- K2 Te8 Ti5 (P2/m, No. 10): DFT (r2SCAN) ρ 5.33 g/cc, E$_{hull}$ (compound itself excluded from the hull) 26 meV/atom, cohesive energy per atom 3.83 eV per atom, DOS at E$_F$ 0.30 per eV per atom
- Nb2V5Cu3 (Pmm2): DFT (r2SCAN) ρ 7.52 g/cc, E$_{hull}$ (compound itself excluded from the hull) 43 meV/atom, DOS at E$_F$ 1.03 per eV per atom